Calculations on Hf2VS2Se4 in No. 164 (+1.6% [0001] uniaxial strain, lateral dimensions fixed) with r²SCAN+D3(BJ) yield a net spin moment of 0.12 μB/atom.
With optB88-vdW, we obtain for Ti4CoCu8Al3 in No. 123 (under 12 GPa) a net spin moment of 0.20 μB/atom.
Calculations on V2Nb2O7 in No. 12 (constrained to the V2Ti2O7 lattice) with DFT (PBEsol) yield a net spin moment of 0.36 μB/atom.
Calculations on V2Ti2S5Se3 in No. 6 (constrained to the V2Sn2S5Se3 lattice) with rev-vdW-DF2 yield a net spin moment of 0.18 μB/atom.